First-principles data

crystal & symmetry & method & remark & total magnetic moment per atom [μB/atom] \\
\hline
Li2Hg3Cd6GeTe4Se8 & P-4 & r2SCAN+rVV10 & - & 0.00 \\
Lu3AlS6 & Ia-3 & r²SCAN & - & 0.00 \\
Ti4SiN3 & P6_3/mmc & r²SCAN & - & 0.00 \\
La2Ni2Ga & Immm & r²SCAN & - & 0.00 \\
CsMg6Ti11Cd3ZnB30 & P31m & r²SCAN & - & 0.00 \\
PdPtAl4 & P4/mmm & r²SCAN & - & 0.00 \\
NaRhRuO4 & Pnma & r²SCAN & - & 0.00 \\
KIr8Ga6Bi2 & P4/mmm & r²SCAN & - & 0.00 \\
ZnGa2Se2S2 & P-421m & r²SCAN & - & 0.00 \\
stannous phosphite & Cc & r²SCAN & - & 0.00 \\
Ta8InTe & I4mm & r2SCAN+rVV10 & - & 0.00 \\
Fe4CoSb2Te2 & Cm & r²SCAN & - & 1.45 \\
TbAlSi2 & P-3m1 & r²SCAN & 4f moments left out & 0.00 \\
K2BiPaO6 & P23 & r²SCAN & - & 0.00 \\
Au3TaTe4 & P-43m & r2SCAN+rVV10 & - & 0.00 \\
Ra4BaO5 & I4/m & r2SCAN+rVV10 & - & 0.00 \\